Simulation summary

Within DFT (r2SCAN), the (110) surface of ScPdPtGa (F-43m) (ending in ScPdPtGa over ScPdPtGa) is found to have a mean in-plane tensile surface stress of 2.7 N/m.
Si at the Al position (Si_Al) in CaAl2O7B2 (R-3c) was studied in r²SCAN with HSE06 band edges, where its photoluminescence linewidth at 300 K for recombination of a valence-band hole with the defect in charge state 0 equals 1.17 eV.
F at the S position (F_S) in magnesium mercury sulfide Mg3HgS4 (P-43m) was studied in r²SCAN with HSE06 band edges, where its no-phonon line energy for hole trapping by the defect in charge state -1 equals 1.95 eV, its lattice reorganization energy λ (h⁺ capture, initial q = -1) equals 0.95 eV, its average vibrational quantum for hole capture by a center of charge -1 equals 21 meV, its classical energy barrier for hole capture by multiphonon emission at charge -1 equals 0.27 eV, its free-to-bound emission peak (radiative hole capture, initial q = -1) equals 1.00 eV and its photoluminescence linewidth at 300 K for recombination of a valence-band hole with the defect in charge state -1 equals 0.54 eV.
Within r²SCAN with HSE06 band edges, Ca at the Pr position (Ca_Pr) in Pr2(HPO3)3·H2O (P2_1/c) (defect on 4e at 0.09, 0.21, 0.46, at the chemical potentials of the phases the host would decompose to) (remark: further charges may be stable) is found to have a ΔE_f(q = 0) with the Fermi energy at the VBM of 2.40 eV and a ΔE_f(q = -1) with the Fermi energy at the VBM of 4.17 eV.
An O vacancy (V_O) in barium niobium oxide Ba4Nb2O9 (P6_3/m) (Wyckoff site 12i, x = 0.11, y = 0.36, z = 0.61) was studied in r²SCAN with HSE06 band edges (remark: further charges may be stable), where its E(2+/0) - E_VBM equals 3.60 eV, its E_CBM - E(2+/0) equals 1.56 eV, its E(0/1−) - E_VBM equals 4.43 eV and its E_CBM - E(0/1−) equals 0.73 eV.
Within DFT (r2SCAN), an isolated Nb solute atom in L12 Al3Sc (Pm-3m) (remark: it replaces Sc; with a chemical potential of -1.92 eV for the replaced atom) is found to have a solution energy relative to the elemental solute of -1.35 eV.
A neutral Mn vacancy (V_Mn) in lanthanum manganese germanide LaMn2Ge2 (I4/mmm) (Mn-rich limit) was studied in DFT (r2SCAN), where its defect formation energy without geometry optimisation equals 1.45 eV and its variation of the total magnetic moment equals 4.3 μ_B.
Within r²SCAN with HSE06 band edges, Tb at the Na position (Tb_Na) in NASICON-type NaSn2P3O12 (R-3c) (remark: further charges may be stable) is found to have a no-phonon line energy for hole trapping by the defect in charge state 0 of 2.68 eV, a lattice reorganization energy λ (h⁺ capture, initial q = 0) of 1.39 eV, an average vibrational quantum for hole capture by a center of charge 0 of 64 meV, a classical energy barrier for hole capture by multiphonon emission at charge 0 of 0.30 eV, a free-to-bound emission peak (radiative hole capture, initial q = 0) of 1.29 eV and a photoluminescence linewidth at 300 K for recombination of a valence-band hole with the defect in charge state 0 of 0.76 eV.
Within r²SCAN with HSE06 band edges, N at the O position (N_O) in Na4GeO4 (P-1) (Wyckoff site 2i, x = 0.35, y = 0.85, z = 0.93) is found to have a number of unpaired electrons (q = +1) of 2, a number of unpaired electrons (q = 0) of 1 and a number of unpaired electrons (q = -1) of 0.00.
O at the As position (O_As) in MgSiAsP (I2_12_12_1) was studied in r²SCAN with HSE06 band edges, where its number of unpaired electrons (q = +1) equals 0.00, its number of unpaired electrons (q = 0) equals 1 and its number of unpaired electrons (q = -1) equals 0.00.
F on Se's site in CdZnSe2 (R3m) (site 3a at 0 0 0.62, in the growth that favours it most) was studied in r²SCAN+rVV10 with HSE06 band edges, where its ΔE_f(q = +1) with the Fermi energy at the VBM equals -0.39 eV, its ΔE_f(q = 0) with the Fermi energy at the VBM equals 1.25 eV and its ΔE_f(q = -1) with the Fermi energy at the VBM equals 2.39 eV.
Within r²SCAN+rVV10 with HSE06 band edges, As vacancy in InAlAs2 (R3m) (site 3a at 0 0 0.62) is found to have an E(1+/0) - E_VBM of 0.54 eV, an E_CBM - E(1+/0) of 0.85 eV, an E(0/1−) - E_VBM of 0.77 eV and an E_CBM - E(0/1−) of 0.61 eV.